H interstitial in amorphous In-Ga-Zn-O (In:Ga:Zn = 1:4:1), sample-averaged value / r2SCAN + transition-state theory (remark: a learned potential made the glass; the activation energy is too high, to judge by measurements) / activation energy of the defect's diffusivity (charge +1, 100 to 400 °C) 1.37 eV
H interstitial in amorphous In-Ga-Zn-O (In:Ga:Zn = 1:3:2), model 8 (168 atoms/cell) / DD-PBE0 + transition-state theory with r2SCAN prefactors (remark: a learned potential made the glass; the activation energy is too high, to judge by measurements) / activation energy of the defect's diffusivity (charge +1, 100 to 400 °C) 1.16 eV / log10 of the diffusivity's Arrhenius prefactor in cm²/s (charge +1, 100 to 400 °C) -1.6
hydrogen interstitial (H_i) in amorphous In-Zn oxide with In:Zn = 1:3, model 5 (153 atoms/cell) / HSE06 (relaxed in HSE06) + transition-state theory with r2SCAN prefactors (remark: a learned potential made the glass; the activation energy is too high, to judge by measurements; the highest saddle's energy is only estimated) / activation energy of the defect's diffusivity (charge +1, 100 to 400 °C) 1.32 eV / log10 of the diffusivity's Arrhenius prefactor in cm²/s (charge +1, 100 to 400 °C) -1.7
hydrogen interstitial (H_i) in amorphous In-Ga oxide with In:Ga = 1:5, sample-averaged value / HSE06 (relaxed in HSE06) + transition-state theory with r2SCAN prefactors (remark: a learned potential made the glass; the activation energy is too high, to judge by measurements) / activation energy of the defect's diffusivity (charge +1, 100 to 400 °C) 1.37 eV